First-principles data

[DFT-HSE06] alpha-quartz SiO2 in P3221, Al on Si's site next to F on O's site, charge -1, spin 1/2, about C1 symmetry, nucleus: Si with 3 O at 1.63 to 1.65 Å, with the most spin (remark: this charge is never the stable one): net spin within the atom's Voronoi cell = 0.548 electrons, Ns↑ − Ns↓ in the atom's PAW sphere = 0.131 electrons, l = 1 component of the spin population in the atom's PAW sphere = 0.141 electrons, d-orbital spin population in the atom's PAW sphere = 0.018 electrons
[DD-PBE0 on HSE06 geometries] diamond cubic Si, complex of a substitutional Au dopant and a substitutional B dopant (Au_Si–B_Si), charge 0, spin 1, about C1 symmetry, nucleus: Si with 4 Si at 2.35 to 2.39 Å, 3.6 Å from the atom with the most spin, mean of 2 alike (remark: the ground state is unsure): net spin within the atom's Voronoi cell = 0.047 electrons
[PBEsol on HSE06 geometries] monoclinic HfO2 in P21/c, P on O's site, charge 0, spin 1/2, on the O site with 3 Hf at a mean 2.08 Å, about C1 symmetry, nucleus: P with 4 Hf at 2.42 to 2.78 Å and 3 O at 2.59 to 2.76 Å, part of the defect and with the most spin (remark: this charge is never the stable one): net spin within the atom's Voronoi cell = 0.564 electrons
[DFT-HSE06] 4H-SiC in P63mc, hexagonal, complex of a P-for-Si substitution and a C-site vacancy (P_Si–V_C), 4H polytype, charge 0, spin 1/2, on the quasi-cubic site of C and the quasi-cubic site of Si, about Cs symmetry, nucleus: Si with 3 C at 1.89 to 1.98 Å, 3.01 Å from the atom with the most spin, mean of 2 alike: net spin within the atom's Voronoi cell = 0.093 electrons, Ns↑ − Ns↓ in the atom's PAW sphere = 0.005 electrons, l = 1 component of the spin population in the atom's PAW sphere = 0.015 electrons, d-orbital spin population in the atom's PAW sphere = 0.013 electrons
[DFT-HSE06] beta-Si3N4 in P63/m, hexagonal, complex of a C-for-Si substitution and O in an interstitial position (C_Si–O_i), charge -1, spin 1/2, about C1 symmetry, nucleus: Si with 4 N at 1.71 to 1.74 Å, 1.71 Å from the atom with the most spin (remark: this charge is never the stable one): net spin within the atom's Voronoi cell = 0.013 electrons, Ns↑ − Ns↓ in the atom's PAW sphere = -0.004 electrons, l = 1 component of the spin population in the atom's PAW sphere = -0.005 electrons, d-orbital spin population in the atom's PAW sphere = 0.011 electrons